Simulation summary

| Compound | Space group | Method | Shear modulus μ [GPa] | Young's modulus [GPa] | Poisson ratio (ν) | Mass density [g/cc] | B [GPa] | Universal anisotropic index |
|---|---|---|---|---|---|---|---|---|
| tetragonal SnLa4Sb2 | I-42d, no. 122 | r2SCAN+rVV10 | 28.1 | 72.3 | 0.29 | 6.65 | 56.6 | 0.23 |